DFT results

Within PET-OMat-S (machine-learned potential), tetragonal CoAu3AgCd3 in P4mm, tetragonal is found to have an elastic constant C44 of 36.45 GPa.
rhombohedral Ta2WCo9 in R3m, rhombohedral (-0.75% uniaxial strain along [0001]) was studied in EAM (force field), where its energy relative to the unstrained cell equals 0.547 meV/atom and its uniaxial stress, positive in tension equals -1.928 GPa.
alpha-aluminium orthophosphate (+3% uniaxial strain along [11-20]) was studied in LDA, where its mean electron effective mass equals 0.51 electron masses.
Within SevenNet-0 (machine-learned potential), Cr2VAs2I2 in C2/m (-2% biaxial strain in the (001) plane) (remark: doubtful: the cells may differ in a second way, such as a distortion that only some of them made, so their differences needn't come from the stated change) is found to have an energy relative to the unstrained cell of 5.967 meV/atom and a mean in-plane stress, positive in tension of -1.927 GPa.
monoclinic LiBiV2O7 in C2, monoclinic (-0.8% uniaxial strain along [001]) was studied in MACE-MPA-0 (machine-learned potential), where its volume equals 14.7 Å³ per atom.
Within PET-MAD-S 1.6 (machine-learned potential), orthorhombic TiZr2Ta5Si4 in Cmm2, orthorhombic (-3% uniaxial strain along [010]) is found to have an energy relative to the unstrained cell of 12.89 meV/atom and a uniaxial stress, positive in tension of -8.162 GPa.
Within PBE, a 2D slab of VSeTe (+3% uniaxial strain along a shortest lattice vector) is found to have an ionization potential of 5.29 eV.
trigonal Cs4WTeO6 in P3, trigonal was studied in r²SCAN (remark: doubtful: it includes the strain energy of another functional's geometry), where its formation energy equals -1.79 eV per atom.
Within optB88-vdW, monoclinic SnPbSi4Ge6 in Pm, monoclinic (-4.5% biaxial strain in the (010) plane, other dimensions held) is found to have a density of states within about 0.4 eV of the Fermi level of 0.052 states/eV per atom, an energy relative to the unstrained cell of 50.03 meV/atom and a mean in-plane stress, positive in tension of -7.755 GPa.
tetragonal ordered Al0.5Ga0.5Sb in P4/mmm, tetragonal was studied in SevenNet-l3i5 (machine-learned potential), where its elastic constant C44 equals 13.00 GPa, its Poisson's ratio (Hill average) equals 0.348, its longitudinal speed of sound in a polycrystal equals 3.865 km/s, its transverse speed of sound in a polycrystal equals 1.865 km/s and its elastic Debye temperature equals 216.8 K.
orthorhombic ordered W0.5Mo0.5N in Pmm2, orthorhombic was studied in SevenNet-0 (machine-learned potential) (remark: without LO-TO splitting), where its highest zone-center phonon frequency equals 508 cm⁻¹.
hexagonal trisodium antimonide in P63/mmc, hexagonal (at 1.5 GPa) was studied in r²SCAN, where its change in volume equals -5.944 %.